According to DFT-HSE06, an antimony-on-lanthanum substitution (SbLa) in hexagonal lanthanum(III) oxide [No. 164] (spin magnetic moments of 1 and 0 μB in charge states -1 and -2, respectively, metastable in charge state -1) (remark: one charge is never the lowest (negative U); such values missed their lab check) has an emission FWHM at 0 K for electron capture in charge state -1 of 0.45 eV.
At the PBEsol on r2SCAN geometries level, vacancy-mediated migration of manganese in hafnium metal [No. 194] (occupying the Hf lattice site, associated with a missing Hf atom) (remark: not checked against measurements) shows a barrier to migration parallel to the (001) plane of 0.88 eV, an upper bound on the barrier to 3D long-range migration, Em of 0.98 eV, a maximum saddle-point energy of the dopant-moving jumps, with the lowest dopant–vacancy pair as zero of 0.88 eV and a binding energy of the solute–vacancy pair (positive values mean binding) of -0.03 eV.